Computed values

According to HSE06, SrPH (space group No. 160) has a computed band gap of 1.56 eV.
At the revPBE0 level, CoNbO3 (space group No. 148) shows a computed band gap of 2.41 eV.
According to WC, RbLiTeCl6 (space group No. 149) has a computed band gap of 3.11 eV.
At the HSE06 level, ZrHfRu (space group I4mm) shows a computed band gap of 0.00 eV.